Q: What does r²SCAN give for rhombohedral KPaN2 [R-3m, no. 166]?
A: The distance to the next valence band is 0.10 eV.